First-principles data

gaseous ReO3F⁺ (doublet, cation of: fluorotrioxorhenium) was studied in ωB97X-D3(BJ), where its shortest center-to-ligand Re-O distance equals 1.656 Å, its longest centre–ligand distance r_max(Re–O) equals 1.824 Å, its Re–F interatomic distance equals 1.797 Å, its min ∠F-Re-O equals 111 degrees, its θ_max(F–Re–O) equals 114 degrees and its smallest ∠(O–Re–O) equals 106 degrees.
Cd_{Si} in alpha-quartz SiO2 (μ_tot(q = +2) = 4 μB, μ_tot(q = +1) = 3 μB, q = +1 in a metastable atomic configuration) was studied in r²SCAN (remark: the same atoms are lower as another defect; the spin is unsure; one charge would lose its carrier to a band; this method missed its lab check), where its ε(2+/+) − E_v equals -0.64 eV and its E_c − ε(2+/+) equals 7.24 eV.
Within LC-ωPBE-D3(BJ)/SMD//B3LYP-D4, the aqueous cleavage of the Si-Ge bond of Si(OSiH3)3-GeH3 (a cluster model of SiGe under its native oxide) by water (model with 3 extra explicit waters, reacting associatively in pure water) (remark: this method missed its lab check; ωB97M-V's barriers for Ge and SiGe are far above those from measured etch rates) is found to have an effective activation Gibbs energy at 25 °C (maximum rise above the lowest preceding minimum, reactants included) of 105.6 kJ mol⁻¹ and a log10 of the per-bond transition state theory rate in s⁻¹ at 25 °C in pure H2O of -5.7.
Within B2GP-PLYP-D3(BJ)//ωB97X-D3(BJ), the gas-phase dissociative ionization e⁻ + Rh(C5Me5)(CO)2 → Rh(CO)2⁺ + C5Me5 + 2 e⁻ (remark: not checked against measurements; a ground state's spin is unsure) is found to have an E_th (thermochemical, 0 K) of 12.17 eV.
An F atom (bonded to Hf; accepting an H bond from O; one of 3 alike) of intact adsorbed HfF4 on hydroxylated α-Al2O3(0001), with 15.3 bridging OH per nm² (coverage 0.73 per nm²) was studied in PBEsol ΔSCF on r2SCAN+rVV10 geometries (remark: its lab check passed, but had no case like this), where its F 1s XPS peak position on a binding-energy scale zeroed at the adsorbate-free surface's vacuum level and calibrated with one measured line equals 688.27 eV.
H interstitial near the amorphous HfO2/amorphous InGaZnO4 interface (d = 3.3 Å from interface 2 into a-HfO2, bonding: 1 O (q = +1), 1 Hf + 1 In (q = -1)) was studied in HISS (remark: one site in one model; one charge is only metastable; its depth differs with its charge; the same calculation in HSE06 missed its lab check), where its ε(+1/-1) − E_VBM, a-InGaZnO4 equals 4.25 eV.
Within HSE06 on r2SCAN geometries, an In atom (neighbours O at 2.10, 2.13, 2.16, 2.20, 2.21 and 2.30 Å; nearest metal Zn at 2.94 Å; 3.99 Å from the defect) at interstitial H (charge 0; as H on metal; nearest metals Zn at 1.6 Å, Zn at 1.7 Å, Zn at 2.8 Å, In at 2.9 Å and Zn at 3.4 Å) in indium zinc oxide (amorphous, 1 In per 3 Zn) (remark: a learned potential made the glass; the structure isn't a minimum in HSE06; this method's Ga and In couplings were 30 to 70% too small in two measured radicals; the isotropic part lacks core polarization; this form is never the stable one in HSE06) is found to have a ¹¹⁵In isotropic hyperfine coupling constant of -59.7 MHz, a weakest principal hyperfine coupling to the indium-115 nucleus of -59.3 MHz, a ¹¹⁵In HFCC (intermediate-magnitude principal component) of -59.7 MHz and a principal value of A(¹¹⁵In) with the largest magnitude of -60.3 MHz.
Within r²SCAN, Sc_{Si}–C_{i} in 4H-SiC (4H polytype, charge -2, Cs symmetry, local vibrational mode: the highest of 3, mainly a stretch of C-C) is found to have a harmonic vibrational wavenumber of 1498 cm⁻¹, a vibrational frequency in the harmonic approximation with the defect's C labelled as ¹³C rather than ¹²C of 1470 cm⁻¹ and a harmonic wavenumber for ¹²C → ¹³C substitution at a site 1.38 Å from the C atom of the defect of 1470 cm⁻¹.
Within RPBE//rev-vdW-DF2, the elementary step SiClCH3* + * → CH3* + SiCl* on Si-terminated TiSi2(111) in the C54 phase is found to have a forward activation barrier from the adsorbed reactant of 1.27 eV.
An In atom (neighbours O at 2.03, 2.03, 2.09, 2.34 and 2.40 Å; nearest metal Ga at 3.03 Å; 3.08 Å from the defect) at interstitial H (charge +1; as a hydroxyl; nearest metals Zn at 2.4 Å, In at 2.7 Å, In at 2.9 Å, In at 2.9 Å and In at 2.9 Å) in amorphous In-Ga-Zn oxide (In:Ga:Zn = 5:1:3) was studied in HSE06 ΔSCF on r2SCAN geometries (remark: not checked against measurements; a learned potential made the glass; includes a lasting rearrangement of the glass; without the cell's charged background, about 0.2 eV higher per unit of positive charge), where its In 3d binding energy relative to the average for indium in the defect-free film equals 0.25 eV.
Within PBE0-D3(BJ)//ωB97X-D3(BJ), the gas-phase reaction MoOCl4 + SiF(OSiH3)3 → MoOCl3F + SiCl(OSiH3)3 (second reactant: a molecular model of a fluoride; surface modeled: silica) (remark: not checked against measurements) is found to have a ΔH of reaction at 298 K of 38.7 kJ mol⁻¹.
CHCH(C)O* → CHCHO* + C* on Mo(111) was studied in harmonic transition-state theory on r2SCAN+rVV10//rev-vdW-DF2 (remark: the same calculation in rev-vdW-DF2 missed its lab check on barriers), where its log10(k_1/s⁻¹), forward step, T = 200 °C equals 3.4, its log10(k_1/s⁻¹), forward step, T = 300 °C equals 5.1, its log10(k_1/s⁻¹), forward step, T = 400 °C equals 6.4 and its log10(k_rev/s⁻¹) at 300 °C, per site at unit coverages equals 6.0.
Within RPBE//rev-vdW-DF2, loss of one I atom from adsorbed SiICH3 to the surface, forming SiCH3* and I*, on Si-terminated NbSi2(10-12) is found to have a forward activation barrier from the adsorbed reactant of 0.01 eV.
The 18 non-hydroxyl O atoms (those within 4 Å of the defect) at an O vacancy holding two H (charge +2; as one H on metal and a hydroxyl; the missing O was bonded to 1 In and 3 Zn; nearest metals Zn at 1.9 Å, In at 1.9 Å, Zn at 2.0 Å, Zn at 3.1 Å and Zn at 3.2 Å) in amorphous InGaZnO4 of low density (4.75 g/cm³) was studied in r²SCAN (remark: not checked against measurements; a learned potential made the glass; without the cell's charged background, about 0.2 eV higher per unit of positive charge), where its average initial-state O 1s BE shift vs. the same atoms in the defect-free cell equals 0.19 eV.
LaPt4In (F-43m) (r2SCAN structure) was studied in HSE06, where its Sharvin conductance per unit area through the (001) plane equals 0.359 ×10¹⁵ S/m², its Sharvin conductance per unit area through the (110) plane equals 0.371 ×10¹⁵ S/m² and its Sharvin conductance per unit area through the (111) plane equals 0.366 ×10¹⁵ S/m².
the aqueous conversion of [In(C6H6O7)(H2O)4]⁺ (pentagonal bipyramidal, singlet, ligand bound by 1 alcohol OH and 2 carboxyl O, protonated at carboxyl O and coordinated alcohol O) to [In(C6H6O7)(H2O)3]⁺ (octahedral, singlet, ligand bound by 1 alcohol OH and 2 carboxyl O, protonated at carboxyl O and coordinated alcohol O) (balanced by liquid water; ligand, in any protonation state: citrate) was studied in r2SCAN-D4/SMD//B3LYP-D4 with no outer waters (remark: not checked against measurements), where its standard free energy change ΔG° at 25 °C equals -5.9 kJ mol⁻¹.